First-principles data

PbZn2CdSSe3 [Pmm2]
functional: PET-OMAD-S (machine-learned potential)
remark: doubtful: the cell and its end members may not have kept one structure
energy of mixing from PbCd3SSe3 and PbZn3SSe3 in the Pmm2 structure: 11.52 meV/atom